Simulation summary

## clean W(110) surface, bis(tert-butylimido)bis(dimethylamido)molybdenum adsorbed on a full inhibitor layer of aniline (bound by aniline → C6H6N* + ½ H2; 2.7 per nm²), less one molecule per cell,, 1.48 nm² supercell
transition-state theory on r2SCAN+rVV10 results
remark: not checked against measurements; with estimated vibrations
Arrhenius activation energy of molecular desorption (250 °C): 1.14 eV
log10 of the prefactor of molecular desorption in s⁻¹ (250 °C): 19.7
log10 of the rate constant of molecular desorption in s⁻¹ (150 °C): 6.2
log10 of the rate constant of molecular desorption in s⁻¹ (250 °C): 8.8
log10 of the rate constant of molecular desorption in s⁻¹ (350 °C): 10.5

## amorphous Ta2O5 with 4.7 OH per nm², carrying the product of O-H* + RuCp2 → O-Ru(C5H5)* + CpH, reaction Ru(C5H5)* + H2 → RuH(C5H5)* + H* (with that H on an atom that held the fragment), 1.27 nm² cell, gas at 10 Pa
transition-state theory on optB88-vdW//r2SCAN+rVV10 results
remark: not checked against measurements; one patch of a glass that a learned potential made; the slab has a lower form
log10 of the reverse rate constant in s⁻¹ (250 °C): 6.6

## OH-terminated amorphous HfO$_{2}$ (6.7 OH nm⁻²), reaction O-H* + HfCp(OMe)3 → O-Hf(OMe)3* + CpH (HfCp(OMe)3 = (cyclopentadienyl)trimethoxohafnium) at a full inhibitor layer of butanethiol (bound by BuSH + OH* → C4H9S* + H2O; 3.3 per nm²), 1.19 nm² supercell
r2SCAN+rVV10 results
remark: one patch of a glass that a learned potential made
Bader charge of the reacting O atom at the transition state: -1.28 e
Bader charge of the reacting H atom at the transition state: 0.44 e
Bader charge of the reacting Hf atom at the transition state: 2.61 e
Bader charge of the reacting C atom at the transition state: -0.24 e

## bare cubic TaN(100), distorted, reaction HfCpCl3 → C5H4Cl3Hf* + H* (by C-H scission, on the surface's metal atoms; HfCpCl3 = trichloro(cyclopentadienyl)hafnium), 1.54 nm² cell, gas at 10 Pa
transition-state theory on r2SCAN+rVV10 results
remark: this method missed its lab check on sticking probabilities; a structure isn't fully relaxed; its electronic state is in doubt; the ideal slab's distortion is peculiar to this cell; with estimated vibrations
log10 of the net rate per site in s⁻¹, ignoring competing reactions (150 °C): 0.5
log10 of the net rate per site in s⁻¹, ignoring competing reactions (250 °C): 2.8
log10 of the net rate per site in s⁻¹, ignoring competing reactions (350 °C): 3.9
log10 of the net rate per site in s⁻¹, ignoring competing reactions (450 °C): 4.0